Computed values

Task: estimate the r2SCAN result for Ru6Sc2C (space group Fm-3m).
Answer: width of the energy window where the principal components of Re ε differ in sign 0.00 eV, chroma C* 17, L* 82, CIELAB a* -7, CIELAB b* 15 and minimum plasma energy over polarizations 4.68 eV

Q: What does r²SCAN+rVV10 give for MgCuP (space group Pnma) (remark: without LO-TO splitting)?
A: The highest optical phonon frequency at Γ is 342 cm^-1.

Task: estimate the isotropic Eliashberg theory in PBEsol result for MoPtS (space group P4/nmm).
Answer: superconducting transition temperature from isotropic Eliashberg theory 0.0 K

Task: estimate the derived from G0W0 from r²SCAN (with r²SCAN's spin-orbit coupling added) result for orthorhombic cadmium diphosphide.
Answer: theoretical absolute offset from 1.7 eV of the G₀W₀ energy gap E_g including spin-orbit interaction 0.45 eV

Task: estimate the r²SCAN+rVV10 result for Al2CdSiAs4 (space group I-42m).
Answer: frequency of the lowest Γ-point optical mode 70 cm^-1 and highest phonon frequency at Γ with the non-analytical term correction 411 cm^-1

Task: estimate the r2SCAN result for BaTeO3 (space group R3m).
Answer: clamped-ion dielectric permittivity ε(∞) 4.76, frequency of the lowest Γ-point optical mode 22 cm^-1, highest phonon frequency at Γ with the non-analytical term correction 695 cm^-1 and average frequency ω_avg of the polar lattice vibrations 22 cm^-1

Task: estimate the r2SCAN result for Ti2DyLiO6 (space group Pmn21).
Answer: E_form -3.35 eV atom⁻¹

Q: What does r²SCAN, from the optical spectrum give for NbTeSe (space group P3m1)?
A: The intraband plasma frequency is 3.17 eV.

Task: estimate the r2SCAN result for SnMgNa2 (space group P63/mmc).
Answer: theoretical energy gap 0.16 eV

Task: estimate the linear response in PBEsol result for C14 Ru2Sc.
Answer: electron-phonon coupling constant λ 0.80

Q: What does HSE06 give for Ta2Zn2Mg2O9 (space group P-3c1)?
A: The theoretical lowest direct bandgap is 5.73 eV.

Q: What does r2SCAN give for LiSbS2 (space group P21/m)?
A: The mass per unit volume is 3.39 g/cm^3, the formation energy with respect to competing phases is 49 meV per atom and the E_coh is 3.25 eV atom⁻¹.

Q: What does r²SCAN+rVV10 give for MgAl4 (space group P63/mmc)?
A: The magnetic moment is 0.00 μB per atom.

Task: estimate the HSE06 result for SnCdTeO6 (space group R3).
Answer: E_form -1.19 eV atom⁻¹

Task: estimate the PBEsol result for ThSr2S3 (space group C2/m).
Answer: cell volume per atom 24.6 Å3/atom

Task: estimate the HSE06 result for MgCa2Li6O6 (space group R-3).
Answer: theoretical lowest direct bandgap 6.46 eV